[GGA-PBEsol] MnRh2Pt6 (C2/m), on the lattice of MnRh2Ni6: density of electronic states g(E) within roughly 0.2 eV on either side of the Fermi level = 1.032 states/eV per atom, spin polarization near E_F = 28.05 %, maximum local spin moment = 2.001 μB
[r2SCAN meta-GGA] WRuCo4 (No. 216): density of electronic states g(E) within roughly 0.2 eV on either side of the Fermi level = 0.838 states/eV per atom, spin polarization near E_F = -59.00 %, maximum local spin moment = 1.864 μB
[DFT-LDA] W, -2.25% axial strain along [111] at fixed cross-section (remark: doubtful: the pseudopotential, basis or grid may have caused an error): density of electronic states g(E) within roughly 0.2 eV on either side of the Fermi level = 0.580 states/eV per atom
[SOGGA] Y2Mn2Ga2B (C2/m): density of electronic states g(E) within roughly 0.2 eV on either side of the Fermi level = 0.630 states/eV per atom
[r2SCAN meta-GGA] rock-salt CdTe (Fm-3m), +1.6% uniaxial strain along [001]: density of electronic states g(E) within roughly 0.2 eV on either side of the Fermi level = 0.410 states/eV per atom, average Fermi velocity = 5.027 10⁵ m/s, strain energy = 1.435 meV per atom, σ (uniaxial, tension positive) = 1.107 GPa
[r2SCAN meta-GGA] GeSiC3 (No. 44): density of electronic states g(E) within roughly 0.2 eV on either side of the Fermi level = 0.067 states/eV per atom
[BEEF-vdW] PtAg5 (No. 189): density of electronic states g(E) within roughly 0.2 eV on either side of the Fermi level = 0.312 states/eV per atom
[HSE06 hybrid DFT] La5Ag4Al (P4/mmm): density of electronic states g(E) within roughly 0.2 eV on either side of the Fermi level = 0.562 states/eV per atom
[GGA-PBEsol] Ag4SeO5 (No. 87), in the Ag4TeO5 lattice: density of electronic states g(E) within roughly 0.2 eV on either side of the Fermi level = 0.341 states/eV per atom
[r2SCAN meta-GGA] L12 Cu3Ag: density of electronic states g(E) within roughly 0.2 eV on either side of the Fermi level = 0.296 states/eV per atom, G_VRH = 48.80 GPa, Young's modulus E in the Hill approximation = 131.5 GPa, C11 = 180.1 GPa, C12 = 125.7 GPa, C44 = 72.15 GPa
[DFT-LDA] epsilon1-Cu3Ge (No. 59), under biaxial strain of +2% in the (001) plane: density of electronic states g(E) within roughly 0.2 eV on either side of the Fermi level = 0.254 states/eV per atom
[DFT-LDA] Pt4CoAl5 (P4/mmm), +4.5% shear strain between [001] and [100]: density of electronic states g(E) within roughly 0.2 eV on either side of the Fermi level = 0.428 states/eV per atom
[LAK] B2 HfRu (No. 221): density of electronic states g(E) within roughly 0.2 eV on either side of the Fermi level = 0.148 states/eV per atom
[r2SCAN+D3(BJ)] 1T-TaS2 (P-3m1): density of electronic states g(E) within roughly 0.2 eV on either side of the Fermi level = 0.504 states/eV per atom, average Fermi velocity = 5.331 10⁵ m/s, G_VRH = 35.10 GPa, Young's modulus E in the Hill approximation = 85.39 GPa, C11 = 181.7 GPa, C12 = 39.46 GPa
[OFR2] MoSi4C5 (No. 160): density of electronic states g(E) within roughly 0.2 eV on either side of the Fermi level = 0.136 states/eV per atom
[GGA-PBEsol] BaCdPt (No. 129), under biaxial strain of +1.2% in the (001) plane: density of electronic states g(E) within roughly 0.2 eV on either side of the Fermi level = 0.314 states/eV per atom, strain energy = 0.990 meV per atom, ⟨σ_∥⟩ (tension positive) = 0.543 GPa
[optB86b-vdW+SOC] MoMn3 (No. 63): density of electronic states g(E) within roughly 0.2 eV on either side of the Fermi level = 1.192 states/eV per atom, maximum local spin moment = 2.314 μB, maximum absolute site-resolved orbital moment m_orb = 0.019 μB
[r2SCAN meta-GGA] CaCu2Al (P63/mmc): density of electronic states g(E) within roughly 0.2 eV on either side of the Fermi level = 0.400 states/eV per atom
[r2SCAN meta-GGA] TiSiGe (Amm2), +0.75% biaxial strain in the (010) plane: density of electronic states g(E) within roughly 0.2 eV on either side of the Fermi level = 0.251 states/eV per atom, strain energy = 1.288 meV per atom, ⟨σ_∥⟩ (tension positive) = 1.854 GPa
[r2SCAN meta-GGA] La4NiPt3Sn2 (No. 8), under biaxial strain of -1% in the (010) plane: density of electronic states g(E) within roughly 0.2 eV on either side of the Fermi level = 0.676 states/eV per atom, strain energy = 1.895 meV per atom, ⟨σ_∥⟩ (tension positive) = -1.128 GPa
[GGA-PBEsol] K2TaI6 (No. 225): density of electronic states g(E) within roughly 0.2 eV on either side of the Fermi level = 0.807 states/eV per atom
[DFT-LDA] FeCo2PtN (No. 123), 3 GPa: density of electronic states g(E) within roughly 0.2 eV on either side of the Fermi level = 0.957 states/eV per atom, spin polarization near E_F = -48.40 %, maximum local spin moment = 2.427 μB
[vdW-DF-C09] K2HfTaO6 (P4/mmm): density of electronic states g(E) within roughly 0.2 eV on either side of the Fermi level = 0.521 states/eV per atom
[optPBE-vdW] Ca2CrO4 (No. 139), applied [110]–[001] shear of +3%: density of electronic states g(E) within roughly 0.2 eV on either side of the Fermi level = 0.371 states/eV per atom, spin polarization near E_F = 90.83 %, maximum local spin moment = 1.783 μB, strain energy = 2.815 meV per atom, shear stress τ = 2.519 GPa
[MS-PBEl] GePbC (Ima2), at 9 GPa: density of electronic states g(E) within roughly 0.2 eV on either side of the Fermi level = 0.360 states/eV per atom
[HSE06 hybrid DFT] Pt2ZnIn2 (No. 164), 8 GPa: density of electronic states g(E) within roughly 0.2 eV on either side of the Fermi level = 0.236 states/eV per atom, G_VRH = 59.27 GPa, Young's modulus E in the Hill approximation = 159.3 GPa, C11 = 226.6 GPa, C12 = 138.9 GPa, C13 = 125.4 GPa
[rev-vdW-DF2] ReSSe (No. 186): density of electronic states g(E) within roughly 0.2 eV on either side of the Fermi level = 0.759 states/eV per atom
[SG4] SrIr2P2 (No. 139), -3% axial strain in the [110] direction: density of electronic states g(E) within roughly 0.2 eV on either side of the Fermi level = 0.385 states/eV per atom, strain energy = 16.78 meV per atom, σ (uniaxial, tension positive) = -10.24 GPa
[r2SCAN meta-GGA] MgZrPd2 (No. 65), under biaxial strain of +4.5% in the (100) plane: density of electronic states g(E) within roughly 0.2 eV on either side of the Fermi level = 0.702 states/eV per atom, strain energy = 26.21 meV per atom, ⟨σ_∥⟩ (tension positive) = 5.144 GPa
[GGA-PBEsol] cubic LaTiO3: density of electronic states g(E) within roughly 0.2 eV on either side of the Fermi level = 0.385 states/eV per atom
[GGA-PBEsol] Fe3Cd (Pm-3n): density of electronic states g(E) within roughly 0.2 eV on either side of the Fermi level = 0.942 states/eV per atom, spin polarization near E_F = -60.62 %, maximum local spin moment = 2.426 μB
[optPBE-vdW] Cs2CaCu2S4 (C2/m): density of electronic states g(E) within roughly 0.2 eV on either side of the Fermi level = 0.866 states/eV per atom